DFT results

| Compound | Space group | Method | Result | measured |
|---|---|---|---|---|
| Y₃ScAu₄ | P4/mmm | DFT (r2SCAN) | lightness (L*) 68; a* (CIELAB colour) 7; colour coordinate b* 11; chroma (C*_ab) 13 | - |
| SrCaPb₂Cl₈ | P2/m | r²SCAN+rVV10 | magnitude of the Ca quadrupole coupling constant 0.895 MHz; Ca NQR frequency ν_NQR (highest line) 0.185 MHz; V_zz(Pb) 5.62 ×10²¹ V/m²; (V_xx − V_yy)/V_zz at the Pb site 0.60 | - |
| MgHfNb₂N₄ | P2/m | DFT (r2SCAN) | real part of the dielectric function at 633 nm -2.7; dielectric loss factor ε″ at 633 nm wavelength 7.7 | - |
| LaNiPdAl | P6₃mc | DFT (r2SCAN) | minimum nickel–aluminum bond distance d_min 2.52 Å; minimum palladium–aluminum bond distance d_min 2.56 Å; minimum lanthanum–nickel bond distance d_min 2.98 Å | - |
| potassium cyanate (KOCN) | R3m | r²SCAN shifted to the HSE06 gap | long-wavelength index of refraction 1.48; high-frequency dielectric constant 2.20; refractive index at 589 nm 1.50; Δn(λ → ∞) 0.329; birefringence value (Δn) at λ = 589 nm 0.347; V_d 53 | - |
| Sr2Rh3AgBi4 | P-4m2 | r²SCAN+rVV10 | plasma frequency ω_p 3.94 eV; r.m.s. Fermi speed 4.80 ×10⁵ m/s; λ × ρ_0 16.1 ×10⁻¹⁶ Ω m²; ω_p,min 2.93 eV; highest plasma frequency ω_p in any direction 4.36 eV; ρλ along the most favorable axis 13.1 ×10⁻¹⁶ Ω m² | - |
| ZnGa₄ | Fmmm | DFT (r2SCAN) | ΔE_f 0.15 eV per atom | - |
| Zr2RuGe2 | C2/m | DFT (r2SCAN) | ρ × λ (worst axis) 32.7 ×10⁻¹⁶ Ω m² | - |
| NaPO3 | P-1 | DFT (r2SCAN) | energy above the hull (EAH) 0.0 meV per atom; atomisation energy per atom 5.00 eV per atom; ρ 2.69 g/cm3 | NaPO3 (amorphous): density 2.5 g/cm³ (melt-derived metaphosphate glass) |
| GdBiTe₃ | R3m | r²SCAN+rVV10 | magnetic moment 0.00 μB/atom | - |
| BiCoPaO₅ | C2/c | r²SCAN+U | number of 6d electrons per protactinium atom in filled states 1.6; Pa 6d-band center vs. VBM (occupied states) -3.77 eV; number of 5f electrons per protactinium atom in filled states 1.5; Pa 5f-band center vs. VBM (occupied states) -2.23 eV; number of 2p electrons per oxygen atom in filled states 4.8; O 2p-band center vs. VBM (occupied states) -2.79 eV | - |
| YNiPuO₆ | P-31c | r²SCAN+U | energy above the hull (EAH) 70 meV per atom; ρ 6.92 g/cm3; E_form (SOC) -2.691 eV per atom | - |